Computed values

When Na_{Si} in β-Si₃N₄ is calculated with r2SCAN meta-GGA (remark: the spin is unsure; this charge state isn't settled), the Na local moment for q = 0 (PAW sphere) is 0.00 Bohr magnetons, the Na local moment for q = -1 (PAW sphere) is 0.00 Bohr magnetons and the Na local moment for q = -2 (PAW sphere) is 0.00 Bohr magnetons. When Na_{Si} in 4H-SiC (at the 2a Wyckoff position with 4 C nearest neighbours, average distance 1.88 Å) is calculated with r2SCAN meta-GGA (remark: the spin is unsure), the Na local moment for q = -1 (PAW sphere) is 0.03 Bohr magnetons and the Na local moment for q = -2 (PAW sphere) is 0.01 Bohr magnetons.